We ran HSE on substitutional silicon on the gallium site in CuAu-ordered Ga0.5Al0.5As [P-4m2, #115] (an ordered alloy) (remark: this method missed its lab check) and found that its most positive stable charge is 1 e and its lowest stable charge state q is 0.00 e.
When a zinc interstitial defect in fluorite ceric oxide is calculated with r2SCAN with HSE06 band edges (remark: a lower state may be missing; a further charge may be stable), the most positive stable charge is 2 e and the lowest stable charge state q is 0.00 e.
When substitutional gadolinium on the cadmium site in cadmoselite (cadmium(II) selenide) is calculated with HSE (remark: this method missed its lab check), the most positive stable charge is 1 e and the lowest stable charge state q is 0.00 e.
We ran r2SCAN with HSE06 band edges on substitutional potassium on the yttrium site in C-type yttrium sesquioxide (on the 8a site with 6 O neighbours at a mean 2.28 Å) (remark: a further charge may be stable) and found that its most positive stable charge is 0.00 e and its lowest stable charge state q is -2 e.
When a chlorine interstitial defect in paratellurite (tellurium(IV) oxide) is calculated with DD-RSH-CAM (remark: a lower state may be missing; this method missed its lab check), the most positive stable charge is 1 e and the lowest stable charge state q is -1 e.
We ran HSE on a boron interstitial defect in hexagonal cadmium monosulfide (remark: a lower state may be missing; this method missed its lab check) and found that its most positive stable charge is 3 e and its lowest stable charge state q is 0.00 e.
We ran HSE on substitutional strontium on the gallium site in gallium mononitride (remark: not checked against measurements) and found that its most positive stable charge is 1 e and its lowest stable charge state q is -1 e.
When substitutional tin on the germanium site in cristobalite-like germanium(IV) selenide [I-42d, #122] is calculated with r2SCAN+rVV10 with HSE06 band edges, the most positive stable charge is 0.00 e and the lowest stable charge state q is -2 e.